Q: What does PBEsol give for the (010) facet of SnSi<sub>3</sub>CGe<sub>3</sub> [Cm] (11.4 Å slab)?
A: The mean nearest-neighbour (NN) spacing is 2.152 Å, the slab thickness between the outermost nuclei is 9.650 Å and the shortest interatomic distance is 1.840 Å.

Task: estimate the HSE06@PBE result for a neutral F vacancy in cubic SrF2 [Fm-3m] (24-atom cell).
Answer: computed widest DOS gap near the Fermi level E<sub>F</sub> 6.862 eV, computed ε(lowest unoccupied) − ε(highest occupied) 1.144 eV, net spin magnetic moment per cell 1 μB and highest spin magnetic moment among all atomic sites 0.029 μB

Q: What does PBEsol give for a neutral Ga-on-V antisite in Mg2GaVP4 [I-4] (32-atom cell) (remark: doubtful: the moment doesn't fit the electron count, so bands are partly filled on this k-mesh)?
A: The net spin magnetic moment per cell is 1.224 μB and the highest spin magnetic moment among all atomic sites is 0.077 μB.

Q: What does r²SCAN give for neutral Ti<sub>V</sub> in TiVCo<sub>2</sub>Si<sub>2</sub> [Pmn2<sub>1</sub>] (24-atom cell, chemical potentials of the pure elements)?
A: The formation energy E<sub>f</sub> is -0.69 eV.

Q: What does PBEsol give for the (010) facet of W<sub>2</sub>MoGe<sub>2</sub>Si<sub>4</sub> [C2/m] (4.6 Å slab)?
A: The work function Φ is 4.65 eV.

Task: estimate the LDA result for Cs<sub>2</sub>RbSn<sub>3</sub>Br<sub>9</sub> [P-3m1].
Answer: computed energy band gap 0.55 eV

Task: estimate the PBE result for Ti2CN [R-3m].
Answer: unit-cell edge length a 3.034 Å and c-axis lattice parameter 29.74 Å

Q: What does HSE06 give for Y2Sc2InN5 [R3m]?
A: The computed widest DOS gap near the Fermi level E<sub>F</sub> is 1.568 eV and the computed ε(lowest unoccupied) − ε(highest occupied) is 1.568 eV.

Q: What does LDA give for the (11-20) facet of ferroelectric LiTaO<sub>3</sub> (7.6 Å slab)?
A: The mean nearest-neighbour (NN) spacing is 1.888 Å, the slab thickness between the outermost nuclei is 7.426 Å and the shortest interatomic distance is 1.786 Å.

Q: What does PBE give for Cd<sub>Al</sub> in Ba<sub>2</sub>AlTaO<sub>6</sub> [P4/mmm] (sublattice concentration 1/4) (remark: doubtful)?
A: The net spin magnetic moment per cell is 1 μB and the highest spin magnetic moment among all atomic sites is 0.167 μB.

Q: What does PBE+D3(BJ) give for Ge<sub>2</sub>N<sub>2</sub>O [Cmc2<sub>1</sub>] (remark: doubtful: it includes the strain energy of another functional's geometry)?
A: The ΔE<sub>f</sub> is -0.51 eV atom⁻¹.

Q: What does r2SCAN+D3(BJ)-ATM give for Cl<sub>S</sub> (next to 1 Mo and 2 Ti) in TiMo<sub>2</sub>TaS<sub>8</sub> [Pmm2] (sublattice concentration 1/32)?
A: The mean density of states in a window of roughly ±0.4 eV centred on E<sub>F</sub> is 0.420 states/eV per atom.

Task: estimate the LDA result for the (110) facet of zinc-blende SiGe (21.5 Å slab, dangling bonds saturated with H).
Answer: VBM depth below vacuum 4.24 eV

Q: What does PBEsol give for In<sub>8</sub>PN<sub>3</sub>As<sub>4</sub> [R3m]?
A: The mean density of states in a window of roughly ±0.4 eV centred on E<sub>F</sub> is 0.176 states/eV per atom and the mixing enthalpy with respect to R3m In<sub>2</sub>PAs and R3m In<sub>2</sub>NAs is 17.38 meV/atom.

Q: What does r²SCAN give for the (100) facet of orthorhombic NiGe (5.3 Å slab) (remark: doubtful: it includes the strain energy of another functional's geometry)?
A: The γ<sub>surf</sub> is 1.72 J/m^2.

Q: What does PBEsol give for P<sub>Se</sub> (site 2 of 2) in TlGaTeSe [Ama2] (sublattice concentration 1/8)?
A: The substitutional energy is 1.67 eV.

Q: What does r²SCAN give for the (100) facet of GaB<sub>2</sub>N<sub>3</sub> [Imm2] (6.8 Å slab)?
A: The mean nearest-neighbour (NN) spacing is 1.583 Å, the slab thickness between the outermost nuclei is 5.612 Å and the shortest interatomic distance is 1.456 Å.

Q: What does optB88-vdW give for a 2D sheet of NbSnPtSe<sub>6</sub>?
A: The mean density of states in a window of roughly ±0.4 eV centred on E<sub>F</sub> is 0.404 states/eV per atom.

Q: What does PET-MAD-S 1.6 (machine-learned potential) give for the (101) surface of gamma-ZrH [P42/mmc] (10.9 Å film)?
A: The γ<sub>surf</sub> is 1.57 J/m^2.

Task: estimate the r²SCAN result for the (110) facet of rock-salt SnSe (6.3 Å slab).
Answer: γ<sub>surf</sub> 0.51 J/m^2

Q: What does r2SCAN+rVV10 give for Li<sub>2</sub>CuMoWO<sub>8</sub> [P1]?
A: The highest spin magnetic moment among all atomic sites is 0.680 μB.

Task: estimate the PBE result for C<sub>N</sub> (site 1 of 6) in Ga<sub>3</sub>AlN<sub>3</sub>As [P3m1] (16.7% C doping).
Answer: mean density of states in a window of roughly ±0.4 eV centred on E<sub>F</sub> 0.126 states/eV per atom

Task: estimate the revPBE result for the (100) facet of RhIrO<sub>4</sub> [Cmmm] (12.8 Å slab).
Answer: mean density of states in a window of roughly ±0.2 eV centred on E<sub>F</sub> 0.695 states/eV per atom

Q: What does PBEsol give for YF<sub>3</sub> [Pm-3m] (remark: doubtful)?
A: The m<sub>h</sub>* (harmonic average over directions) is 4.199 m_0.

Task: estimate the PBEsol result for the (100) facet of B19 WIr (8.9 Å slab).
Answer: γ<sub>surf</sub> 3.02 J/m^2

Q: What does r²SCAN give for the (100) surface of ZrTiGe2Si2 [C2] (4.4 Å film)?
A: The work function Φ is 4.11 eV.

Task: estimate the optB88-vdW result for Ga<sub>Si</sub> (site 5 of 5) in Si<sub>5</sub>C<sub>3</sub>Ge<sub>2</sub> [Cm] (20% Ga doping).
Answer: mean density of states in a window of roughly ±0.4 eV centred on E<sub>F</sub> 0.106 states/eV per atom

Task: estimate the PBEsol result for Fe substituting for Co in CoAl [R-3m] (1 in 16).
Answer: unit-cell edge length a 2.680 Å, c-axis lattice parameter 11.56 Å, ⟨d⟩ from the doped site to its 12 NNs 2.582 Å and volume change per atom 0.390 %

Q: What does r²SCAN give for Au<sub>Pt</sub> (6-fold site) in jacutingaite (Pt<sub>2</sub>HgSe<sub>3</sub>) (12.5% Au doping)?
A: The mean density of states in a window of roughly ±0.4 eV centred on E<sub>F</sub> is 0.210 states/eV per atom.

Task: estimate the PBE result for Pb substituting for In (site 1 of 2) in CaIn2Si2 [P4mm] (12.5% Pb).
Answer: mean density of states in a window of roughly ±0.4 eV centred on E<sub>F</sub> 0.201 states/eV per atom

Task: estimate the PBE+D3(BJ) result for Ge3Si3N8 [C2].
Answer: computed widest DOS gap near the Fermi level E<sub>F</sub> 2.970 eV and computed ε(lowest unoccupied) − ε(highest occupied) 2.970 eV

In experiments on CdTeMoO6 (P-421m), the band gap is 3.59 eV (tetragonal).
Q: What does PBE0@PBE give for CdTeMoO<sub>6</sub> [P-42<sub>1</sub>m]?
A: The computed E<sub>g</sub> (direct) is 5.482 eV.